Simulation summary

With r2SCAN + T-matrix and Boltzmann transport, we obtain for the Cu_Si defect in 4H-SiC (4H polytype, 1×10²⁰ cm⁻³ neutral defects on hexagonal Si sites, 3 unpaired electrons each) (remark: this method missed its lab check; leaves out scattering by the defect's spin or reorientation) a phonon thermal conductivity normal to the c-axis at room temperature of 205 W/(m·K) and a lattice thermal conductivity along the c axis at room temperature of 180 W/(m·K).
With r2SCAN + T-matrix and Boltzmann transport, we obtain for Li on C's site in C in Fd-3m (charge +1, 2 unpaired electrons, Li relaxed off the site, no free-carrier scattering, 1e20 defects/cm³) (remark: this method missed its lab check on dopants that give free carriers; leaves out scattering by the defect's spin or reorientation; rough, as an atom is too loosely held to be harmonic) a LTC at room temperature with a 20 nm boundary MFP of 61.1 W/(m·K), a LTC at room temperature with a 100 nm boundary MFP of 158 W/(m·K) and a LTC at room temperature with a 1000 nm boundary MFP of 316 W/(m·K).
Calculations on the Si_Ga defect in rhombohedral Ga1 In1 O4 Zn1 in R3m, #160 (ordered structure, +1 charge state, defect concentration 1×10²⁰ cm⁻³, electron-phonon scattering neglected) with PBEsol (partly with r2SCAN force constants) + T-matrix and Boltzmann transport (remark: the same calculation in r2SCAN missed its lab check on dopants that give free carriers; the defect's scattering is probably a little low; the real, disordered material conducts heat much less well) yield a phonon thermal conductivity normal to the c-axis at room temperature of 24.1 W/(m·K) and a lattice thermal conductivity along the c axis at room temperature of 18.0 W/(m·K).
Calculations on the Sb_Al defect in 2H-AlN (defect charge +2, conc. 1E20 cm-3, w/o free-carrier scattering, directional avg.) with HSE06 (partly with r2SCAN force constants) + T-matrix and Boltzmann transport (remark: the same calculation in r2SCAN missed its lab check on dopants that give free carriers; the defect's scattering is probably a little low) yield a phonon thermal conductivity at room temperature with defect-induced force-constant changes but no mass difference of 264 W/(m·K).